Calculated properties

- bare Pt(111), one impact of a neutral 6.8 eV Xe atom, incident at 30° from the normal, on a line that passes 1.76 Å from Pt at the top and 1.02 Å from Pt at the top, slab at 0 K: r2SCAN molecular dynamics (remark: one trajectory, not a mean) max. Xe depth relative to the highest host atom (positive below, negative above) -1.72 Å, minimum projectile–Pt distance along the trajectory 2.23 Å, maximum Pt recoil energy in the slab 1.10 eV